Calculated properties

Task: estimate the ωB97M-V//ωB97X-D3(BJ) result for gaseous InH2(PH3) (name: dihydrido(phosphine)indium).
Answer: change in cation energy upon geometry optimization from the neutral structure -0.89 eV and anion energy change on optimisation from the neutral molecule's geometry -0.51 eV

Q: What does ωB97M-V//ωB97X-D3(BJ) give for gaseous WF5(NCO) (name: pentafluoro(isocyanato)tungsten)?
A: The change in cation energy upon geometry optimization from the neutral structure is -1.04 eV and the anion energy change on optimisation from the neutral molecule's geometry is -0.44 eV.